Computed values

[r2SCAN+rVV10] CO adsorbed on the clean TaC(100) surface, coverage 0.78 per nm², intact: sum of the net atomic Bader charges over the adsorbate = -0.28 e, Δφ upon adsorption = 0.15 eV
[rev-vdW-DF2] NiCl adsorbed on the CH3-precovered (5.2 nm⁻²), Ni/Si-terminated NiSi(111) surface, 1.16 nm² cell: Bader net charge Q_ads = -0.63 e, work function shift upon adsorption = 0.25 eV, highest-frequency harmonic mode of the adsorbate = 313 cm^-1
[rev-vdW-DF2] atomic Al adsorbed on Al-terminated Al3Ti(110) precovered with 5.7 Al(CH3) per nm², 1.4 nm² cell (remark: the layer rearranges into a lower form than its reference; the search may have missed a lower arrangement of the layer): Bader net charge Q_ads = -0.15 e, work function shift upon adsorption = 0.05 eV, highest-frequency harmonic mode of the adsorbate = 206 cm^-1
[rev-vdW-DF2] AlH3(N(CH3)3) adsorbed on Mo(110) precovered with 2.3 (Cp) per nm², 1.75 nm² cell (remark: it may split as it lands): Bader net charge Q_ads = -0.03 e, work function shift upon adsorption = -0.70 eV, highest-frequency harmonic mode of the adsorbate = 3046 cm^-1
[rev-vdW-DF2] SiH3CH3 on the Si-terminated (111) facet of TiSi2 (C54 structure) after preadsorption of 3.7 N(CH3)2 per nm², 1.36 nm² cell: Bader net charge Q_ads = -0.01 e, work function shift upon adsorption = 0.12 eV, highest-frequency harmonic mode of the adsorbate = 3020 cm^-1
[rev-vdW-DF2] AlH(CH3)2F/RuAl(110) with mixed Al/Ru termination: Bader net charge Q_ads = -0.50 e, Δφ on adsorption at 1.01 nm² per adsorbate = -0.32 eV, highest-frequency harmonic mode of the adsorbate = 3013 cm^-1
[rev-vdW-DF2] Rh(acac)(cod) adsorbed on Rh(211) precovered with 11.2 H per nm², 1.78 nm² cell, acac: acetylacetonate, cod: 1,5-cyclooctadiene: Bader net charge Q_ads = -0.36 e, work function shift upon adsorption = -1.31 eV, highest-frequency harmonic mode of the adsorbate = 3072 cm^-1
[r2SCAN+rVV10] WCl5 adsorbed on hydroxylated β-Ga2O3(010) with 5.8 terminal OH and 5.8 bridging OH per nm², coverage 0.73 per nm², intact (remark: a bond of the surface opens): sum of the net atomic Bader charges over the adsorbate = -0.46 e, vacuum level shift upon adsorption = 0.85 eV, adsorbate magnetic moment, Hirshfeld spin analysis, magnitude = 1.03 μ_B
[rev-vdW-DF2] Hf(CpH)(NH2)Cl2 adsorbed on Hf/N-terminated HfN(100): Bader net charge Q_ads = -1.06 e, Δφ on adsorption at 1.03 nm² per adsorbate = 0.57 eV, highest-frequency harmonic mode of the adsorbate = 3444 cm^-1
[rev-vdW-DF2] Si2H6 on F-precovered Ir(211) (12.8 F/nm²), 1.09 nm² cell (remark: the layer rearranges into a higher form than its reference, and a lower one may exist; a pose with a barely broken bond is lower; an adsorbed state may be short-lived; it may split as it lands): Bader net charge Q_ads = 0.72 e, work function shift upon adsorption = -1.01 eV, highest-frequency harmonic mode of the adsorbate = 2245 cm^-1
[rev-vdW-DF2] SiH3CH3 adsorbed on Ru/Si-terminated CsCl-type RuSi(110) precovered with 6.2 CO per nm², 0.97 nm² cell (remark: it may split as it lands): Bader net charge Q_ads = 0.12 e, work function shift upon adsorption = -0.49 eV, highest-frequency harmonic mode of the adsorbate = 3048 cm^-1
[rev-vdW-DF2] SiFN(CH3)2/CoSi2(110) with mixed Co/Si termination (remark: the surface itself rearranges): Bader net charge Q_ads = -0.08 e, Δφ on adsorption at 1.21 nm² per adsorbate = -0.59 eV, highest-frequency harmonic mode of the adsorbate = 3027 cm^-1